Simulation summary

Calculations on Na2CdGeS4 (space group I-4) with PBEsol yield a shear modulus (Hill average) of 8.67 GPa, a Young's modulus (Hill average) of 23.76 GPa, an elastic constant C11 of 59.82 GPa, an elastic constant C12 of 27.24 GPa and an elastic constant C13 of 30.39 GPa.
With MACE-MPA-0 (machine-learned potential), we obtain for Ga5N3O3 (space group Pmm2) a shear modulus (Hill average) of 42.11 GPa, a Young's modulus (Hill average) of 110.2 GPa, a highest zone-centre vibration of the computed cell of 779.2 cm⁻¹, a Poisson's ratio (Hill average) of 0.309, a longitudinal speed of sound in a polycrystal of 5.428 km/s and a transverse speed of sound in a polycrystal of 2.853 km/s.
With PET-OMat-S (machine-learned potential), we obtain for Ga2AlPSb2 (space group P3m1) a shear modulus (Hill average) of 30.28 GPa, a Young's modulus (Hill average) of 76.03 GPa, an elastic constant C11 of 95.49 GPa, an elastic constant C12 of 32.15 GPa, an elastic constant C13 of 24.93 GPa and an elastic constant C33 of 111.8 GPa.
With PET-MAD-S 1.6+D3(BJ) (machine-learned potential), we obtain for ordered LuIn0.5Ga0.5N2 (space group Amm2) a shear modulus (Hill average) of 42.21 GPa, a Young's modulus (Hill average) of 115.1 GPa, a Poisson's ratio (Hill average) of 0.364, a longitudinal speed of sound in a polycrystal of 4.868 km/s, a transverse speed of sound in a polycrystal of 2.254 km/s and an elastic Debye temperature of 308.2 K.
Calculations on BeCdSn2Sb4 (space group I-4) with PET-OMAD-S (machine-learned potential) yield a shear modulus (Hill average) of 18.93 GPa, a Young's modulus (Hill average) of 49.64 GPa, an elastic constant C11 of 60.44 GPa, an elastic constant C12 of 34.95 GPa, an elastic constant C13 of 35.96 GPa and an elastic constant C33 of 59.73 GPa.
With SevenNet-0 (machine-learned potential), we obtain for ordered Zr0.5Ti0.25Hf0.25N (space group I4/mmm) a shear modulus (Hill average) of 101.1 GPa, a Young's modulus (Hill average) of 270.2 GPa, an elastic constant C11 of 516.2 GPa, an elastic constant C12 of 156.5 GPa, an elastic constant C13 of 155.5 GPa and an elastic constant C33 of 503.4 GPa.
Calculations on magnesium lead tin sulfide (MgPb2SnS4) (space group P2/m) with PET-OMat-S (machine-learned potential) yield a shear modulus (Hill average) of 29.17 GPa, a Young's modulus (Hill average) of 74.58 GPa, a highest zone-centre vibration of the computed cell of 241.2 cm⁻¹, a Poisson's ratio (Hill average) of 0.279, a longitudinal speed of sound in a polycrystal of 4.024 km/s and a transverse speed of sound in a polycrystal of 2.230 km/s.
Calculations on cesium strontium hydride (Cs2SrH4) (space group I4/mmm) with PET-MAD-S 1.6+D3(BJ) (machine-learned potential) yield a shear modulus (Hill average) of 11.86 GPa, a Young's modulus (Hill average) of 28.30 GPa, an elastic constant C11 of 39.76 GPa, an elastic constant C12 of 3.12 GPa, an elastic constant C13 of 5.14 GPa and an elastic constant C33 of 32.09 GPa.
With rVV10, we obtain for Bi2Sb2SSeTe4 (space group Cm) a shear modulus (Hill average) of 20.44 GPa, a Young's modulus (Hill average) of 51.68 GPa, a highest zone-centre vibration of the computed cell of 194.2 cm⁻¹, an energy of mixing from Sb4SSeTe4 and Bi4SSeTe4 in the Cm structure of -1.472 meV/atom and a Poisson's ratio (Hill average) of 0.264.
With PET-MAD-S 1.6 (machine-learned potential), we obtain for cesium potassium beryllium arsenide (Cs2K2BeAs2) (space group R-3m) a shear modulus (Hill average) of 5.31 GPa, a Young's modulus (Hill average) of 14.32 GPa, an elastic constant C11 of 27.78 GPa, an elastic constant C12 of 10.72 GPa, an elastic constant C13 of 8.66 GPa and an elastic constant C33 of 30.95 GPa.
Calculations on iron(II) carbodiimide (space group R-3m) with PET-OMat-S (machine-learned potential) yield a shear modulus (Hill average) of 40.62 GPa, a Young's modulus (Hill average) of 106.8 GPa, an elastic constant C11 of 117.0 GPa, an elastic constant C12 of 34.80 GPa, an elastic constant C13 of 100.4 GPa and an elastic constant C33 of 363.3 GPa.
With PET-OMat-S (machine-learned potential), we obtain for Al5N2As3 (space group I-4m2) a shear modulus (Hill average) of 55.75 GPa, a Young's modulus (Hill average) of 140.9 GPa, an elastic constant C11 of 188.7 GPa, an elastic constant C12 of 55.45 GPa, an elastic constant C13 of 67.76 GPa and an elastic constant C33 of 141.4 GPa.
With LDA, we obtain for Sr2PbSnO (space group P4/mmm) a shear modulus (Hill average) of 30.05 GPa, a Young's modulus (Hill average) of 76.81 GPa, a Poisson's ratio (Hill average) of 0.278, a longitudinal speed of sound in a polycrystal of 3.746 km/s, a transverse speed of sound in a polycrystal of 2.077 km/s and an elastic Debye temperature of 236.7 K.
With PET-MAD-S 1.6 (machine-learned potential), we obtain for Hf3Ti3MoW2Cu3 (space group Imm2) a shear modulus (Hill average) of 54.31 GPa, a Young's modulus (Hill average) of 144.9 GPa, a highest zone-centre vibration of the computed cell of 258.1 cm⁻¹, an energy of mixing from HfTiMoCu and HfTiWCu in the F-43m structure of -4.201 meV/atom, a Poisson's ratio (Hill average) of 0.334 and a longitudinal speed of sound in a polycrystal of 4.365 km/s.
With PET-OMat-S+D3(BJ) (machine-learned potential), we obtain for Ba3Al2WO9 (space group P-3m1) a shear modulus (Hill average) of 58.70 GPa, a Young's modulus (Hill average) of 154.7 GPa, an elastic constant C11 of 281.1 GPa, an elastic constant C12 of 94.41 GPa, an elastic constant C13 of 50.97 GPa and an elastic constant C33 of 314.6 GPa.
Calculations on palladium silicide (Pd3Si2) (space group P-3m1) with PET-OMAD-S (machine-learned potential) yield a shear modulus (Hill average) of 25.63 GPa, a Young's modulus (Hill average) of 72.89 GPa, an elastic constant C11 of 212.2 GPa, an elastic constant C12 of 135.0 GPa, an elastic constant C13 of 120.4 GPa and an elastic constant C33 of 224.7 GPa.
Calculations on Sr2Pd (space group I4/mmm) with HSE06 yield a shear modulus (Hill average) of 12.13 GPa, a Young's modulus (Hill average) of 30.84 GPa, an elastic constant C11 of 61.18 GPa, an elastic constant C12 of 4.97 GPa, an elastic constant C13 of 9.01 GPa and an elastic constant C33 of 37.78 GPa.
With PBEsol, we obtain for lead tin telluride (PbSn4Te5) (space group R-3m) a shear modulus (Hill average) of 29.05 GPa, a Young's modulus (Hill average) of 72.14 GPa, an elastic constant C11 of 83.74 GPa, an elastic constant C12 of 19.28 GPa, an elastic constant C13 of 36.27 GPa and an elastic constant C33 of 67.90 GPa.
Calculations on Ta2VB4 (space group Immm) with PET-OMAD-S (machine-learned potential) yield a shear modulus (Hill average) of 201.2 GPa, a Young's modulus (Hill average) of 482.5 GPa, a Poisson's ratio (Hill average) of 0.199, a longitudinal speed of sound in a polycrystal of 6.935 km/s, a transverse speed of sound in a polycrystal of 4.250 km/s and an elastic Debye temperature of 654.6 K.
Calculations on InAlN2 (space group P3m1) with PET-OMAD-S (machine-learned potential) yield a shear modulus (Hill average) of 70.64 GPa, a Young's modulus (Hill average) of 184.6 GPa, an elastic constant C11 of 252.6 GPa, an elastic constant C12 of 115.1 GPa, an elastic constant C13 of 94.34 GPa and an elastic constant C33 of 325.2 GPa.
With PET-OMat-S (machine-learned potential), we obtain for AuCuInGaTe3Se (space group P1) a shear modulus (Hill average) of 18.72 GPa, a Young's modulus (Hill average) of 49.38 GPa, a highest zone-centre vibration of the computed cell of 202.6 cm⁻¹, an energy of mixing from AuCuInGaTe4 and AuCuInGaSe4 in the I-4 structure of 6.806 meV/atom, a Poisson's ratio (Hill average) of 0.319 and a longitudinal speed of sound in a polycrystal of 3.333 km/s.
Calculations on ordered Cd0.2Zn0.8S0.8Te0.2 (space group R3m) with Stillinger-Weber (force field) yield a shear modulus (Hill average) of 37.55 GPa, a Young's modulus (Hill average) of 99.73 GPa, an elastic constant C11 of 170.2 GPa, an elastic constant C12 of 80.15 GPa, an elastic constant C13 of 62.08 GPa and an elastic constant C33 of 133.0 GPa.
With PET-MAD-S 1.6 (machine-learned potential), we obtain for zinc-blende BeS (space group F-43m) a shear modulus (Hill average) of 66.92 GPa, a Young's modulus (Hill average) of 162.7 GPa, an elastic constant C11 of 156.1 GPa, an elastic constant C12 of 65.00 GPa, an elastic constant C44 of 86.62 GPa and a Poisson's ratio (Hill average) of 0.216.
With PET-OMat-S (machine-learned potential), we obtain for the Ir-Co compound IrCo4 (space group I4/m) a shear modulus (Hill average) of 96.52 GPa, a Young's modulus (Hill average) of 234.0 GPa, an elastic constant C11 of 243.1 GPa, an elastic constant C12 of 71.70 GPa, an elastic constant C13 of 96.53 GPa and an elastic constant C33 of 204.5 GPa.